Computed values

| formula | space group | case | functional | remark | result | experiment |
|---|---|---|---|---|---|---|
| ZnC6H2O4N2·2H2O | P-1, triclinic | - | r2SCAN+rVV10 with HSE06 band edges | only lower bounds | n-type doping limit (E_CBM − EF) 0.01 eV | - |
| CaCo | R-3m, rhombohedral | - | r2SCAN+rVV10 | - | calculated 1L band gap 0.00 eV | - |
| anatase titanium(IV) oxide | - | Co_{i} | r2SCAN with HSE06 band edges | further charges may be stable | no. of unpaired e⁻ (charge +4) 1; no. of unpaired e⁻ (charge +3) 2; no. of unpaired e⁻ (charge +2) 3; no. of unpaired e⁻ (charge +1) 2 | - |
| normal spinel dimagnesium titanate | - | Nb_{Ti} | HSE06 | - | charge-state transition level (+/0) referenced to the VBM 4.80 eV; charge-state transition level (+/0) under the CBM 1.50 eV; charge-state transition level (0/-) referenced to the VBM 5.88 eV; charge-state transition level (0/-) under the CBM 0.42 eV | - |
| caesium hexafluoroantimonate | R-3, rhombohedral | v_{F} | HSE06 | - | charge-state transition level (+/0) referenced to the VBM 4.45 eV; charge-state transition level (+/0) under the CBM 3.40 eV; charge-state transition level (0/-) referenced to the VBM 5.83 eV; charge-state transition level (0/-) under the CBM 2.02 eV | - |
| monoclinic zirconium(IV) oxide | P21/c, monoclinic | Si_{Zr}-Sr_{Zr} pair | r2SCAN | the host may rearrange around Si_Zr–Sr_Zr(0) | charge-state transition level (0/2-) referenced to the VBM 0.89 eV | - |
| β-NaFeO2-type magnesium silicon nitride | - | Yb_{Mg} | r2SCAN with HSE06 band edges | - | zero-phonon energy for electron capture at a centre of charge +1 2.93 eV; relaxation energy for electron capture in charge state +1 0.54 eV; mean phonon energy ħω for electron capture at q = +1 88 meV; lower-bound Huang-Rhys factor for capture of an electron by the defect with charge +1 6.1; classical barrier for nonradiative electron capture in the +1 charge state 2.65 eV; photoluminescence peak energy for radiative recombination of a conduction-band electron with the defect in charge state +1 2.39 eV | - |
| (1 1 0) indium orthoniobate surface | C2/m, monoclinic | top layer O, then O and In | r2SCAN | - | height of occupied surface states above the valence-band maximum (VBM) 0.34 eV; mean of the two principal surface stresses (tension positive) 2.1 N/m | - |
| chalcopyrite GaAlAs2 | - | v_{As}, in the growth that favours it most | r2SCAN with HSE06 band edges | further charges may be stable | defect formation energy with EF halfway between the VBM and CBM 3.14 eV | - |
| kesterite copper zinc tin selenide | - | - | r2SCAN | - | calculated smallest direct band-gap energy Eg,dir 0.07 eV; calculated band gap including spin-orbit coupling 0.00 eV | band gap = 1.04 eV, band gap = 1.0 eV (tetragonal) |
| AgInTeS | Cc, monoclinic | electron trapped by its own lattice distortion | r2SCAN+rVV10 | no self-trapped carrier was found | self-trapping energy 0.00 eV | - |
| Aurivillius-phase SrBi2Ta2O9 | Cmc21 | Pb on Bi's site, in the growth that favours it most | r2SCAN with HSE06 band edges | further charges may be stable | charge-state -1 formation energy (EF at the VB maximum) 2.26 eV | - |
| BaMgO2 | P4/nmm, tetragonal | Ba_{Mg} | DD-RSH-CAM | further charges may be stable | charge-state transition level (2+/0) referenced to the VBM 1.55 eV; charge-state transition level (2+/0) under the CBM 4.12 eV | - |
| AlTi7N8 | Fm-3m, cubic | S at infinite dilution | r2SCAN | it replaces N | dissolution energy at saturation 2.62 eV; volume difference relative to the pure host 11.2 Å³ per solute atom | - |
| Bi2In4S9 | P-3c1, trigonal | N_{S}, site 12g at 0.03 0.38 0.92 | r2SCAN with HSE06 band edges | further charges may be stable | no. of unpaired e⁻ (charge +3) 0.00; no. of unpaired e⁻ (charge +2) 1; no. of unpaired e⁻ (charge +1) 0.00; no. of unpaired e⁻ (charge -1) 0.00 | - |
| RbTmP4O12 | P21/c, monoclinic | N_{O}, site 4e at 0.27 0.05 0.6 | r2SCAN with HSE06 band edges | further charges may be stable | no. of unpaired e⁻ (charge 0) 1; no. of unpaired e⁻ (charge -1) 0.00 | - |